Calculated properties

Q: What does GGA-PBEsol give for Pb7S3SeTe3 (R3m, No. 160) (remark: doubtful: the gap is so narrow that the bands may be inverted)?
A: The harmonic average of the effective mass of holes over crystal directions is 0.135 mₑ.

Task: estimate the HSE result for CdAu6 (R-3, No. 148).
Answer: electronic density of states near the Fermi level (within about 0.2 eV) 0.225 states/eV per atom

Task: estimate the rMS-RPBEl result for Al5FeHf (P4/mmm, No. 123) (-3.6% biaxial strain in the (110) plane, other dimensions held) (remark: doubtful: the average over energy may be far from the value at the Fermi level itself, and can even change the other way).
Answer: electronic density of states near the Fermi level (within about 0.2 eV) 0.376 states/eV per atom

Q: What does TASK give for sinoite (Si2N2O) (+1.2% shear strain between [100] and [010])?
A: The average electron effective mass is 0.47 mₑ.

Task: estimate the LDA result for Ga3AuSc3Ge2 (P-62m, No. 189) (on the lattice of Sc3NiGa3Ge2).
Answer: electronic density of states near the Fermi level (within about 0.2 eV) 0.537 states/eV per atom

Q: What does GGA-PBEsol give for Ba3In4O9 (R32)?
A: The average electron effective mass is 0.27 mₑ.

Q: What does r2SCAN+D3(BJ) give for Sn2VHfS8 (P3m1, No. 156) (spins alternating (0001) planes)?
A: The electronic density of states near the Fermi level (within about 0.4 eV) is 0.232 states/eV per atom and the maximum site-projected spin moment is 1.464 μB.

Task: estimate the r²SCAN result for Cu2NdGeP (I4mm, No. 107).
Answer: electronic density of states near the Fermi level (within about 0.2 eV) 0.951 states/eV per atom, degree of spin polarisation around E_F 82.31 % and maximum site-projected spin moment 2.984 μB